DFT results

Crystal & Space group & Case & Theory & Remark & Result \\
\hline
AlN (wurtzite), Mg content 8.33% and Si content 8.33% of cation sites & - & relaxed lattice parameters and positions (zero stress), one Al$_{40}$Mg$_{4}$Si$_{4}$N$_{48}$ SQS, no configurational averaging & r2SCAN+rVV10 & not checked against measurements & cell length a 3.109 Å; unit-cell dimension along the c axis 4.983 Å \\
amorphous MoO$_{3}$, OH coverage 4.1 nm⁻² (native MoOx model) & - & reaction O-H* + Hf(MeCp)2Me(OMe) → O-Hf(MeCp)2Me* + MeOH (Hf(MeCp)2Me(OMe) = methoxo(methyl)bis(methylcyclopentadienyl)hafnium), 10 Pa gas pressure, 1.46 nm² cell & transition-state theory on r2SCAN+rVV10 & this method missed its lab check on sticking probabilities; a lower, reacted state exists; an electron probably moves on adsorption; an upper limit; from a constrained structure, not a true saddle; one patch of a glass that a learned potential made; with estimated vibrations & activation energy for reaction out of the adsorbed state from the Arrhenius equation at 250 °C 0.12 eV; lg(A/s⁻¹) for the forward reaction of the adsorbed reactant, T = 250 °C 11.1; lg(k/s⁻¹) for the reaction starting from the adsorbed state, 250 °C 9.9 \\
product complex of the vapor-phase ligand redistribution HfF$_{4}$ + Al(CH$_{3}$)$_{3}$ → Hf(CH$_{3}$)F$_{3}$ + Al(CH$_{3}$)$_{2}$F & - & singlet state & ωB97M-V//ωB97X-D3(BJ) & not checked against measurements & H(298 K) − ΣH(free reactants, 298 K) -139.8 kJ mol⁻¹ \\
O vacancy in amorphous SiO$_{2}$ stack with Pt(111) electrodes & - & in a-SiO$_{2}$, 5.8 Å from the outermost atomic plane of the electrode at interface 1, coordinated by 2 Si, 9.9×10¹³ cm⁻² & LAK & one site in one model; includes a wider rearrangement of the stack; run without spin; not checked against measurements & formation energy with E$_{F}$ at the electrode Fermi level, relative to O$_{2}$ molecules 5.23 eV; O scavenging energy with the electrode interior taking up this site's O interstitially (negative = energy gain) 5.77 eV; relocation energy of oxygen from this site to the nearest interface (negative if favorable) 3.64 eV \\
gadolinium-doped Al$_{0.83}$Sc$_{0.17}$N, hexagonal BN-like polymorph with planarity enforced, 8.33% cation-site doping & - & relaxed lattice parameters and positions (zero stress), one Al$_{36}$Sc$_{8}$Gd$_{4}$N$_{48}$ SQS, no configurational averaging & HSE06 on r2SCAN+rVV10 geometries & not checked against measurements & relative energy (wurtzite phase = 0) 167.1 meV per formula unit \\
a 4-atom Ir cluster on β-Si3N4(10-10) with 4.5 NH2 and 4.5 NH per nm² & - & lowest form found, unreacted with the surface & r2SCAN+rVV10 & this method missed its lab check; an atom lies within the surface; a lower flat form between the capping groups may have been missed; rests on an intact structure that is metastable against reacting with the surface & energy gain per atom on clustering of isolated adatoms (positive if clustering is favourable) 1.96 eV \\
AlN (wurtzite), Ca content 16.7% and Zr content 16.7% of cation sites & - & (0001) film, +3% biaxial strain, one Al$_{32}$Ca$_{8}$Zr$_{8}$N$_{48}$ SQS & LDA & not checked against measurements & cell length a 3.384 Å; unit-cell dimension along the c axis 4.891 Å \\
Al$_{3}$V & I4/mmm & substitutional V on the Al sublattice paired with a single Al vacancy, tetragonal D0_22-ordered, space group I4/mmm (No. 139) & PBEsol + transition-state theory with r2SCAN vibrations & the same calculation in r2SCAN missed its lab check on diffusion in compounds; uses lower magnetic states in which it wasn't relaxed & lg D of the defect itself, ⊥ c, 300 °C, D in cm² s⁻¹ -11.8 \\